First-principles data

Compound & Case & Method & Remark & Result \\
\hline
Si$_{0.5}$Ge$_{0.5}$(100)-p(2×2) buckled-dimer surface, no adsorbates & etch step CH3Cl(g) → CH3 (on 1 Ge) + Cl (on 1 Si) (CH3Cl breaking its C-Cl bond), 1.22 nm² slab model & r2SCAN+rVV10 & one random arrangement of the alloy & dipole change Δμ per cell along the outward surface normal (TS minus starting surface) 0.24 e Å; partial atomic charge (Hirshfeld) of the reacting Ge in the transition structure -0.09 e; partial atomic charge (Hirshfeld) of the reacting C in the transition structure -0.05 e; partial atomic charge (Hirshfeld) of the reacting Cl in the transition structure 0.04 e; outward dipole moment of the cell with the products adsorbed, relative to the unreacted surface 0.00 e Å \\
INT3 of Si-N bond hydrolysis in the Si(NH$_{2}$)$_{3}$-N(CH$_{3}$)SiH$_{3}$ cluster model of SiCN in water & 3 further explicit waters, in pure water, associative path; at this point: adduct & ωB97M-V/SMD//B3LYP-D4 & - & bond order (Wiberg) of the Si–N linkage to the departing fragment 0.62; leaving N atom charge (IAO) -1.00 e \\
tetragonal TiSrO$_{3}$ & Cu at the Ti position, total spin moment of 0 μB in the +1 charge state and 1 μB in the 0 charge state & DFT-HSE06 & a lower electronic state was found; depends on the cell's size; may include a distortion of the host itself; such barriers missed their lab check, and real ones can be far lower & height of the crossing point above the initial-state minimum in the configuration coordinate diagram, electron capture at q = +1 0.37 eV; electron capture barrier from Marcus theory (initial charge state +1) 0.42 eV; classical hole trapping barrier from configuration-coordinate potential energy curves, defect charge 0 before capture 0.07 eV; activation barrier for capture of a hole at charge 0, Marcus model 0.08 eV \\
InF$_{3}$(01-12) slab & ligand transfer F* + SiCl4 → Cl* + SiFCl3, which hands Cl to a top In atom (originally bonded to 6 F; already with 2 Cl in place of as many F), A = 1.17 nm² per surface cell & ωB97M-V//r2SCAN+rVV10 & r2SCAN+rVV10 missed its lab check on barriers; a higher saddle may lie on the way; the saddle covers only a later part of the step & intrinsic activation energy (relative to the adsorbed reactant) 1.35 eV; TS energy relative to separated reactants 0.89 eV; maximum energy climb along the path through desorption, from any state to a later one 1.35 eV \\